Calculated properties

compound; method; a-axis lattice constant [Å]; b-axis length [Å]; c [Å]; expt.
frohbergite (iron ditelluride); r2SCAN meta-GGA; 5.629; 6.657; 4.042; a = 5.26 Å (ε, oP6, on the paper's own axes)